Computed values

Formula; Symmetry; System; Theory; Result
Pt; -; +3% biaxial strain in the (001) plane; GFN1-xTB (tight binding); "strain energy -4.047 meV per atom; average in-plane stress (σ_xx + σ_yy)/2 (tensile > 0) -0.038 GPa"
rock-salt PbTe; -; +2.25% biaxial strain in the (001) plane, other dimensions held; PET-OMat-S (machine-learned potential); "strain energy 10.67 meV per atom; average in-plane stress (σ_xx + σ_yy)/2 (tensile > 0) 2.004 GPa"
ordered Cd0.5Zn0.5Se; P-4m2; -3% uniaxial strain along [001]; PBE+D3; "strain energy 1.796 meV per atom; σ_uniaxial (tensile > 0) -0.958 GPa"
ordered Si0.5Ge0.25Sn0.25; Pmm2; +2.25% biaxial strain in the (001) plane, other dimensions held; GFN1-xTB (tight binding); "strain energy 12.08 meV per atom; average in-plane stress (σ_xx + σ_yy)/2 (tensile > 0) 3.325 GPa"
hcp Ag; -; +1% biaxial strain in the (0001) plane, other dimensions held; GFN1-xTB (tight binding); "strain energy 2.711 meV per atom; average in-plane stress (σ_xx + σ_yy)/2 (tensile > 0) 2.230 GPa"
ZnGeN2; R-3m; +1% biaxial strain in the (0001) plane, other dimensions held; DFT (PBEsol); "strain energy 2.748 meV per atom; average in-plane stress (σ_xx + σ_yy)/2 (tensile > 0) 5.461 GPa"
rock-salt KF; -; +2% biaxial strain in the (001) plane; PBEsol+D3(BJ); "strain energy 4.143 meV per atom; average in-plane stress (σ_xx + σ_yy)/2 (tensile > 0) 1.779 GPa"
GaBAs2; R3m; +3% uniaxial strain along [0001]; DFT (r2SCAN); "strain energy 10.70 meV per atom; σ_uniaxial (tensile > 0) 6.223 GPa"